Simulation summary

Formula; Space group; System; Functional; Result
Ni2CoCuIn8; P422; on the lattice of Ni2AgCuIn8; DFT (r2SCAN); "elastic constant C33 68.01 GPa; Poisson's ratio (Hill average) 0.355; longitudinal speed of sound in a polycrystal 3.214 km/s; transverse speed of sound in a polycrystal 1.522 km/s; elastic Debye temperature 189.1 K"
LuAsO3; R3m; -; PBEsol0+SOC; "elastic constant C33 77.25 GPa; elastic constant C44 23.16 GPa; Poisson's ratio (Hill average) 0.358; longitudinal speed of sound in a polycrystal 4.434 km/s; transverse speed of sound in a polycrystal 2.084 km/s; elastic Debye temperature 276.3 K"